First-principles data

Formula, Symmetry, System, Functional, Remark, Surface energy per unit area [J m-2], experiment
CaCo2Sb2, "I4/mmm, No. 139", "(101) face, 11.8 Å thick", HSE06 hybrid DFT, doubtful: it includes the strain energy of another functional's geometry, 0.1, -
Mg5Pd4Ni, "P4/mmm, No. 123", "(101) face, 11.8 Å thick", r2SCAN meta-GGA, -, 1.6, -
MgRuAs, "P-62m, No. 189", "(10-10) face, 11.6 Å thick", rMS-RPBEl, doubtful: it includes the strain energy of another functional's geometry, 1.4, -
WSi, P4/nmm, "(110) surface, 11.2 Å film", PET-OMat-S (machine-learned potential), -, 2.3, -
Pd7GaAs2, "I4/mmm, No. 139", "(100) face, 5.9 Å thick", DFT (PBEsol), -, 1.3, -
InGa3AlP5, "Cm, No. 8", "(010) face, 5.9 Å thick", HSE06 hybrid DFT, -, 0.9, -
SrMg2PtIn, "I4mm, No. 107", "(100) face, 6.6 Å thick", r2SCAN+SOC, doubtful: it includes the strain energy of another functional's geometry, 0.9, -
Sr2CuGaO3S, P4/nmm, "(100) surface, 7.7 Å film", DFT (PBEsol), -, 0.9, -
TiPd3Zn2, "P4/mmm, No. 123", "(110) face, 8.1 Å thick", r2SCAN meta-GGA, -, 1.7, -
Ba3Y2O6, "I4/mmm, No. 139", "(101) face, 12.8 Å thick", vdW-DF3-opt1, doubtful: it includes the strain energy of another functional's geometry, 0.8, -
Pd2Ni, I4/mmm, "(100) surface, 5.4 Å film", SevenNet-0 (machine-learned potential), -, 1.5, -
TiO2-II, "Pbcn, No. 60", "(110) face, 3.5 Å thick", SevenNet-l3i5+D3(BJ) (machine-learned potential), -, 0.9, "TiO2 (rutile, P42/mnm): mean surface energy 2.2 J/m² (calorimetry)"
RhPtGe2, Pmn21, "(010) surface, 5.5 Å film", optPBE-vdW, doubtful: it includes the strain energy of another functional's geometry, 1.7, -
TlIn4I5, "Immm, No. 71", "(100) face, 9.6 Å thick", WC, doubtful: it includes the strain energy of another functional's geometry, 0.2, -
Ti2TaNbO8, Immm, "(010) surface, 9.9 Å film", r2SCAN meta-GGA, -, 1.0, -
RbAuC2, P4/mmm, "(110) surface, 9.5 Å film", HSE06 hybrid DFT, -, 0.1, -